Within PBE0-D3(BJ)//ωB97X-D3(BJ), the gas-phase dissociation 2-C5F8 → CF3CCCF2 + CF3 (parent molecule: octafluoro-2-pentyne) (remark: not checked against measurements) is found to have a BDE(0 K) of 3.24 eV. The N_O-V_O associate in sapphire (Al2O3) (ground-state structure at each charge state q) was studied in r2SCAN (remark: not checked against measurements), where its lowest principal value of the force dipole tensor at defect charge q = -1, Fermi level at the top of the valence band (positive when it dilates the crystal) equals -2.9 eV, its intermediate principal value of the elastic dipole tensor (positive = expansive) for charge state -1, Fermi level at the VBM equals 3.2 eV and its elastic dipole tensor, max. principal value (q = -1, EF at VBM, > 0 for expansion) equals 8.4 eV. polar orthorhombic Hf0.5Zr0.5O2 (space group 29) with cation-site Gd at 6.25% and compensating O vacancies on 1.56% of the O sublattice ((111) thin film under +1% epitaxial strain, equal biaxial, one Hf15Zr15Gd2O63 SQS supercell, single-domain, Cartesian 1 along the longest lattice vector of the polar cell, 3 along +P with fluorite as the zero of polarization) was studied in r²SCAN+rVV10 (remark: not checked against measurements), where its stiffness tensor element c11 equals 342 GPa, its stiffness tensor element c22 equals 373 GPa, its stiffness tensor element c33 equals 369 GPa, its stiffness tensor element c23 equals 119 GPa, its stiffness tensor element c13 equals 101 GPa and its stiffness tensor element c12 equals 130 GPa. Within DD-r²SCAN, an Ir_Si center in 3C-SiC [F-43m] (ground-state structure at each charge state q) (remark: not checked against measurements) is found to have a relaxation volume (charge state +1, electron reservoir at the VBM) of 5.4 Å3, a defect relaxation volume in charge state +1 at EF = E_CBM of 5.1 Å3, a sensitivity of the defect formation energy to biaxial tensile strain in the (001) plane, charge state +1, electron chemical potential at the VBM of -106 meV/% and a strain derivative of the defect formation energy under uniaxial tension along [110], charge state +1, Fermi level at the VBM of -56 meV/%. an isolated neutral Sc–Ni atom pair (lowest-energy state found, classical scattering from the repulsive branch, Ni incident on Sc at rest, as a function of laboratory energy) was studied in scalar-relativistic r²SCAN (remark: not checked against measurements), where its stopping cross section due to elastic nuclear collisions at 231 eV equals 336 eV Å², its stopping cross section due to elastic nuclear collisions at 692 eV equals 622 eV Å², its stopping cross section due to elastic nuclear collisions at 2306 eV equals 1130 eV Å² and its stopping cross section due to elastic nuclear collisions at 6917 eV equals 1720 eV Å². The ligand transfer F* + Al(CH3)3 → CH3* + AlF(CH3)2, which hands CH3 to the added Hf atom (originally bonded to 6 F) on HfF4(100) surface with one added formula unit of HfF4 (simulation cell with a 1.52 nm² cross-section parallel to the surface) was studied in r²SCAN+rVV10 (remark: this method missed its lab check on barriers; a lower path may exist), where its activation energy Ea, referenced to the adsorbed state equals 0.61 eV, its transition-state energy relative to the separated reactants equals -0.87 eV, its ETS − E_products(ads) equals 0.89 eV and its largest cumulative energy rise from any state to a later one on the reaction and desorption pathway equals 1.97 eV. Within RPBE, Pd on Ti's site in α-Ti [P63/mmc] (remark: the same calculation in PBEsol missed its lab check) is found to have an Ω_rel of -3.7 Å3, a formation energy sensitivity to equibiaxial tensile strain in the (001) plane, ∂E_form/∂ε of 35 meV/% and a ∂E_form/∂ε for [100] uniaxial loading with free lateral relaxation, tensile strain positive of 11 meV/%. Within PBEsol + Boltzmann transport with a constant mean free path, orthorhombic MoCoB [Pnma] (at the r2SCAN equilibrium geometry, lattice constants ordered b < a < c) (remark: the same calculation in r2SCAN missed its lab check) is found to have a 1/(e·abs(mean RH)) at 295 K of 1.06 ×10²² cm⁻³ and a Hall mobility at 295 K divided by the mean free path in nm of 1.75 cm2/V·s. Within DD-r²SCAN, the Cl_O-V_O associate in monoclinic ZrO2 (ground-state structure at each charge state q) (remark: not checked against measurements) is found to have a lowest principal value of the force dipole tensor at defect charge q = +1, Fermi level at the top of the valence band (positive when it dilates the crystal) of 0.7 eV, an intermediate principal value of the elastic dipole tensor (positive = expansive) for charge state +1, Fermi level at the VBM of 15.3 eV and an elastic dipole tensor, max. principal value (q = +1, EF at VBM, > 0 for expansion) of 19.0 eV. wurtzite Al0.67Sc0.33N with Zn on 4.17% of the cation sites and Si on 4.17% of the cation sites (stress-free, one quasi-random Al28Sc16Si2Zn2N48 cell) was studied in r²SCAN+rVV10, where its mean Z*⊥(Zn), perpendicular to c equals 1.77 e, its mean BEC of Zn along c equals 1.88 e, its mean Z*⊥(N), perpendicular to c equals -2.75 e and its mean BEC of N along c equals -2.93 e. Within r²SCAN+rVV10, atomic H adsorbed on the clean ZrN(100) surface (coverage of 0.73 nm⁻²) (remark: the program warned about an electronic state) is found to have a sum of the net atomic Bader charges over the adsorbate of -0.64 e, an adsorbate-induced work function change of 0.43 eV and an unsigned net spin moment of the adsorbate by Hirshfeld population analysis of 0.00 μB. Within r2SCAN, an O atom (neighbours Ga at 1.83 Å (which has 5 O), Zn at 2.03 Å (4 O), In at 2.14 Å (6 O), In at 2.25 Å (5 O); 3.19 Å from the defect) at an O vacancy (charge 0; the missing O was bonded to 2 In and 1 Ga; nearest metals Ga at 1.6 Å, In at 1.8 Å, In at 2.4 Å, Ga at 3.3 Å and Zn at 3.4 Å) in amorphous InGaZnO4 (cooled at 3 K/ps) (remark: such values missed their lab check; a learned potential made the glass) is found to have a NQCC C_Q for ¹⁷O of -2.58 MHz and an EFG asymmetry parameter η of 0.61. Within r²SCAN+rVV10, a C atom (in a molecule with no bond to the surface; bonded to 2 H and 2 C; one of 2 alike) of intact adsorbed (benzene)(1,3-cyclohexadiene)ruthenium on amorphous SiO2 with a surface OH density of 4.1 nm⁻² (surface coverage 0.69 nm⁻²) (remark: one small patch, and a learned potential made the glass; the surface is metastable, as it has a lower form) is found to have a shortest C–H bond length of 1.09 Å, a longest C-H bond distance of 1.10 Å, a r(C-C) of 1.53 Å and a vertical position with respect to the top non-H surface atom prior to adsorption of 2.6 Å. Within a collision-limit estimate on ωB97M-V//PBE0-D3(BJ), the gas-phase reaction Ir(MeCp)(chd) → Ir(MeCp) + chd (chd: 1,3-cyclohexadiene) (remark: not checked against measurements) is found to have a common logarithm of an upper bound on the high-pressure-limit rate constant in s⁻¹ at 200 °C of -29.1, a common logarithm of an upper bound on the high-pressure-limit rate constant in s⁻¹ at 300 °C of -20.3 and a common logarithm of an upper bound on the high-pressure-limit rate constant in s⁻¹ at 400 °C of -14.2. aqueous [Y(H3SiO4)(H2O)7]²⁺ (dodecahedral, singlet, ligand bound by 1 O, protonated at O ×3; ligand, in any protonation state: silicate) was studied in B3LYP-D4/C-PCM with no outer waters, where its O–H bond length for the most positively charged H equals 0.970 Å, its zero-point energy equals 569.1 kJ/mol and its number of atoms directly bonded to the yttrium atom equals 8. C6H6 adsorbed on Rh(111) already carrying 7.9 CO adsorbates per square nanometre (1.01 nm² of surface per periodic cell) was studied in rev-vdW-DF2 (remark: this method missed its lab check on clean surfaces), where its surface binding energy of the adsorbate, Eb (negative if bound) equals -1.80 eV. Within ωB97M-V/C-PCM//B3LYP-D4, Si–O bond cleavage in Si(OH)2F-OSi(OH)3 (a cluster model of SiO2) by OH⁻ in aqueous solution (microsolvated by 6 extra waters, 1 mol/L etchant, associative route) (remark: this method missed its lab check) is found to have a maximum Gibbs energy rise from the reactants or any minimum to a later transition state at 25 °C of 46.1 kJ/mol and a log10 of the per-bond transition state theory rate in s⁻¹ at 25 °C in 1 M etchant of 4.7. cubic Li2AgAl [F-43m] was studied in RPBE (remark: not checked against measurements), where its combined area of the spin-up and spin-down Fermi surfaces equals 33.2 Å⁻², its average carrier speed at the Fermi level equals 10.2 ×10⁵ m/s and its g(EF), electronic density of states per atom at the Fermi level equals 0.338 states/(eV atom). Within r²SCAN+rVV10//rev-vdW-DF2, Al(CH3CH(CH2)CH3)3* decomposition to Al(CH3CH(CH2)CH3)2* and CH3CH(CH2)CH3* on the Al/Ir-terminated (110) surface of IrAl (remark: the same calculation in rev-vdW-DF2 missed its lab check; no saddle, as the path falls straight to the products; the top lies below the separated reactants or products) is found to have an E_max(proposed path) − E(adsorbed reactant) of -0.01 eV and an energy of the highest point on the proposed path relative to the gas-phase reactant of -2.10 eV. Within RPBE on r²SCAN+rVV10 geometries, K adatom on free-standing N-doped monovacancy graphene, with the 3 atoms around the C vacancy replaced by N (remark: not checked against measurements; assumes that the spin changes freely) is found to have a cross-layer diffusion barrier starting at the landing site of 7.89 eV. Within r²SCAN-D4//ωB97X-D3(BJ), the gas-phase dissociative electron attachment e⁻ + Si(OH)2(OEt)2 → Si(OH)2(OEt) + OEt⁻ (remark: not checked against measurements) is found to have an Eth (thermochemical, 0 K) of 3.43 eV. NH2/Mo(110) with 1.1 preadsorbed C6H5C2H5 per nm² (1.75 nm² cell, PhEt: ethylbenzene) was studied in rev-vdW-DF2, where its Bader net charge Q_ads equals -0.53 e, its change in work function due to adsorption equals -0.10 eV and its harmonic ν_max of the adsorbate equals 3399 cm-1. the asymmetric 77° grain boundary (3 -1 0)/(1 1 0) in δ-Ni2Si was studied in r2SCAN (remark: not checked against measurements; may depend on the cell's size), where its specific grain boundary energy equals 0.99 J m-2. The reaction RuCpEt(CO)2 → Ru(C5H5)Et(CO)* + CO* (RuCpEt(CO)2 = dicarbonyl(cyclopentadienyl)(ethyl)ruthenium) at a full inhibitor layer of bis(dimethylamino)dimethylsilane (bound by SiMe2(NMe2)2 → SiC6H17N2* + ½ H2; 1.9 per nm²) on bare Ru(0001) (1.57 nm² cell) was studied in rev-vdW-DF2//r²SCAN+rVV10 (remark: not checked against measurements; the inhibitors move aside, over an unknown barrier), where its reaction energy to the adsorbed products, relative to the separated reactants equals -0.41 eV. An O atom (bonded to 3 In and 1 Zn; 3.00 Å from the defect) at an O vacancy (charge +2; the missing O was bonded to 2 In, 1 Ga and 1 Zn; nearest metals Zn at 2.0 Å, Ga at 2.4 Å, In at 2.4 Å, In at 2.4 Å and Zn at 3.2 Å) in amorphous In-Ga-Zn-O (In:Ga:Zn = 2:1:2) was studied in r2SCAN (remark: such values missed their lab check; a learned potential made the glass; includes a lasting rearrangement of the glass), where its NQCC C_Q for ¹⁷O equals 2.83 MHz and its EFG asymmetry parameter η equals 0.68. The recoil ejection of Br from the surface of initially clean Cu(111) with 1.5 Br atoms added per nm² (single trajectory, topmost Br bonded to 3 Cu atoms of the slab and given 3.488 eV of kinetic energy along the outward normal, 0.66 nm² supercell, T = 0 K) was studied in r²SCAN molecular dynamics, where its normal kinetic energy of the Br atom at 21.04 fs equals 2.84 eV, its normal kinetic energy of the Br atom at 39.23 fs equals 2.11 eV, its normal kinetic energy of the Br atom at 65.46 fs equals 1.34 eV, its normal kinetic energy of the Br atom at 92.57 fs equals 0.90 eV and its normal kinetic energy of the Br atom at 134.42 fs equals 0.60 eV. the reaction [ZrF2(H2O)6]²⁺(aq) + F⁻(aq) ⇌ [ZrF3(H2O)5]⁺(aq) + H2O was studied in ωB97M-V/SMD//B3LYP-D4 with no outer waters (remark: this method missed its lab check; the method's mean absolute error on like measurements is 8.1 log units), where its log₁₀ K_bind (25 °C) equals 21.5 and its ΔG° of reaction at 25 °C equals -122.8 kJ/mol. the gas-phase dissociative electron attachment e⁻ + Ga(EtCp)Me2 → Ga(EtCp)Me + CH3⁻ was studied in r²SCAN-D4//ωB97X-D3(BJ) (remark: not checked against measurements), where its Eth (thermochemical, 0 K) equals 3.04 eV. An unsupported 0.67-nm-thick nanosheet with (010) faces, made of orthorhombic NiSi [Pnma] (thickness: 4 atomic layers, top-side adsorbate: ordered H at 3.5 atoms/nm², temperature: 300 K, transport direction: [001]) was studied in r2SCAN (remark: not checked against measurements), where its ballistic Landauer conductance per width equals 2.98 G₀/nm, its area-specific ballistic conductance G_bal/A equals 0.346 ×10¹⁵ S/m², its Sharvin conductance per unit area relative to the bulk value equals 0.689, its (σ/τ)/(σ/τ)_bulk at equal constant τ equals 0.373 and its ballistic conductance normalised by that of the bare film for the same transport direction equals 0.708. A Hf atom (bonded to 5 O at 1.93 to 2.13 Å; 2.6 Å from the defect's centre; 2.2 Å into the amorphous HfO2 from the interface) at an O vacancy (charge +2; 2.1 Å into the amorphous HfO2 from the interface) in a stack of amorphous HfO2 on monolayer MoS2 was studied in PBEsol ΔSCF on HSE06+D3(BJ) geometries (remark: atoms' shifts narrowly missed their lab check; one small model of the interface; the frozen core made Hf's shifts 21% too large in test molecules), where its Hf 4f BE shift (reference: mean peak position inside the amorphous HfO2, defect absent) equals 0.23 eV, its Hf 4f core-level shift in the initial-state approximation, relative to the average for atoms inside the amorphous HfO2 in the absence of the defect equals 0.17 eV and its ΔBE(Hf 4f), final-state component, w.r.t. avg. BE inside defect-free a-HfO2 equals 0.06 eV. Within HSE06, H at an interstitial site in amorphous Ga-Zn oxide (Ga:Zn = 5:1 at. ratio) (Δμ = 0 relative to ½H2, EF = CBM, sample 1 with 174 atoms) (remark: a learned potential made the glass; not checked against measurements; includes a lasting rearrangement of the glass) is found to have a defect formation energy at the lowest-energy site (q = -1, OH beside two trapped electrons) of 0.16 eV. the gas-phase dissociative ionization e⁻ + CCl2I2 → CClI2⁺ + Cl + 2 e⁻ was studied in B2GP-PLYP-D3(BJ)//ωB97X-D3(BJ) (remark: this method's mean absolute error is over its lab check's limit), where its Eth (thermochemical, 0 K) equals 10.31 eV.